Computed values

| Compound | Space group | Case | Method | Remark | Result |
|---|---|---|---|---|---|
| free-standing (110) film of 5 cation layers cut from zinc blende (F-43m) GaN | - | Miller indices referred to a 4.5 × 4.5 × 4.5 Å cell, clean surface | HSE06 on r2SCAN+rVV10 geometries | not checked against measurements | surface energy per unit area (mean of both faces) 1.9 J/m^2; ΔE vs. bulk WZ (P63mc) 710.9 meV per cation; energy of the crystal that it was cut from relative to the bulk wurtzite (P63mc) phase 18.1 meV per cation; absolute difference in E_vac between the top and bottom surfaces 0.00 eV |
| monoclinic HfO2 | P21/c | interstitial Co, net spin 1 μB at charge +2 and 2 μB at charge +1 | r2SCAN | a lower electronic state was found; such values missed their lab check | FWHM at 0 K of the luminescence from electron capture by a centre of charge +2 0.57 eV |
| thermal ALD of Ru on Ru(0001) from Ru(MeCp)2, then O2, then H2 | - | doses: 10 Pa for 2 s then 100 Pa for 10 s then 100 Pa for 10 s, with 5 s purges | a mean-field microkinetic model on rev-vdW-DF2 (worse than guessing on published processes) | this model missed its lab check; the model has no sink for the precursor's carbon, so any that stays limits growth; self-limited growth | net areal density of Ru atoms added per cycle at 200 °C 0.86 atoms/nm²; net areal density of Ru atoms added per cycle at 300 °C 1.5 atoms/nm²; net areal density of Ru atoms added per cycle at 400 °C 1.4 atoms/nm² |
| diamond cubic Si | Fd-3m | Bi on Si's site next to a vacancy of Si, net spin 1 μB at charge 0 and 2 μB at charge -1 | HISS | the spin is unsure; may be a broken-symmetry spin state; such values missed their lab check | vertical emission energy for radiative electron capture at charge state 0 0.22 eV; vertical photoionisation energy for electron release from charge state -1 0.48 eV; vertical luminescence energy for valence-band hole capture, initial defect charge -1 0.94 eV; Franck-Condon photoionization energy for hole release from charge 0 1.20 eV |
| amorphous form of InGaZnO4 | - | O atom (bonded to 1 In, 1 Ga and 1 Zn; 2.69 Å from the defect) at interstitial H (charge -1; as a hydroxyl; nearest metals Zn at 2.4 Å, Zn at 2.5 Å, Ga at 2.5 Å, Ga at 2.5 Å and In at 2.8 Å) | r2SCAN | not checked against measurements; a learned potential made the glass; metals trap two of the electrons, and in HSE06 such forms are almost never as stable as charge +1; without the cell's charged background, about 0.2 eV higher per unit of positive charge; with the core hole its sign may differ | O 1s XPS binding energy shift (initial-state approximation) referenced to the mean of all O sites in the defect-free film -0.14 eV; initial-state O 1s core-level binding energy shift relative to the same atom in the defect-free structure -0.12 eV |
| silanol-terminated SiO2 (α-cristobalite, (101) face) with 4.9 single ≡Si–OH sites per nm² | - | C atom (bonded to 3 H and N; one of 6 alike) of intact adsorbed Ga(NMe2)3, adsorbed at a surface density of 0.61 × 10¹⁴ per cm² | r2SCAN+rVV10 | at best metastable, as a reacted form is lower | minimum C–H bond length 1.09 Å; largest bond length d(C–H) 1.10 Å; C-N bond distance 1.45 Å; vertical distance above the highest heavy atom of the adsorbate-free surface 3.9 Å |
| TiN | - | W-vacancy pair (W_Ti–V_Ti), minimum-energy geometry along the jump path | PBEsol | a rival form or path lies close; not checked against measurements | P_min, lowest principal value of the elastic dipole tensor P_ij (P > 0 for expansion) -5.0 eV; intermediate eigenvalue of the elastic dipole tensor (positive for lattice expansion) -4.8 eV; P_1 (elastic dipole principal values ordered P_1 ≥ P_2 ≥ P_3, positive for dilatation of the crystal) -2.9 eV |
| In-Ga-Zn oxide (amorphous, 1:2:1 metal atomic ratio) | - | O atom (bonded to 1 In and 2 Ga; 3.59 Å from the defect) at interstitial H (charge +1; as a hydroxyl; nearest metals Zn at 2.4 Å, Ga at 2.4 Å, In at 2.4 Å, Ga at 2.8 Å and In at 2.8 Å) | r2SCAN | such values missed their lab check; a learned potential made the glass | C_Q (e²qQ/h) of ¹⁷O 6.38 MHz; asymmetry parameter of the nuclear quadrupole interaction 0.30 |
| β-Si3N4 | - | P atom occupying a Si lattice site (P_Si), +1 charge state, 1 × 10²⁰ defects per cm³, excluding scattering by free carriers, isotropic average | PBEsol (partly with r2SCAN force constants) + T-matrix and Boltzmann transport | the same calculation in r2SCAN missed its lab check on dopants that give free carriers; the defect's scattering is probably a little low; this method makes the pure crystal's conductivity far too high | lattice thermal conductivity (T = 300 K, boundary mean free path Λ_b = 20 nm) 22.2 W/mK; lattice thermal conductivity (T = 300 K, boundary mean free path Λ_b = 100 nm) 54.2 W/mK; lattice thermal conductivity (T = 300 K, boundary mean free path Λ_b = 1000 nm) 109 W/mK |
| Ca-substituted polar orthorhombic ZrO2 with Ca on 3.12% of cation sites, having compensating vacancies on 1.56% and uncompensated vacancies on 1.56% of its O sites | - | 0 GPa, one Zr31CaO62 quasirandom supercell, spatially uniform +P to −P switching, cross-plane oxygen motion through Pbcm | HSE06 on r2SCAN+rVV10 geometries | - | theoretical bandgap (at the transition state) 1.9 eV |
| Ca | Im-3m | - | TASK | not checked against measurements; the lattice has imaginary phonons at 295 K in one or more functionals | ballistic-limit conductance per cross-sectional area, current crossing the (001) plane 0.648 ×10¹⁵ S/m²; ballistic-limit conductance per cross-sectional area, current crossing the (110) plane 0.629 ×10¹⁵ S/m²; ballistic-limit conductance per cross-sectional area, current crossing the (111) plane 0.615 ×10¹⁵ S/m²; mean ballistic G/A, averaged over all planes 0.633 ×10¹⁵ S/m² |
| zinc-blende GaAs | F-43m | vacancy of As next to interstitial H, charge +2, atom: Ga with 1 H at 1.61 Å and 3 As at 2.46 Å, 1.6 Å from the defect | r2SCAN ΔSCF | such values missed their lab check, which had only other elements; one k-point can split like atoms by about 0.3 eV | Ga 2p core-level shift relative to the perfect crystal 0.33 eV; initial-state Ga 2p binding-energy shift with respect to the pristine crystal 0.26 eV; ΔE_B(Ga 2p) due to final-state effects (vs. the pristine host) 0.07 eV |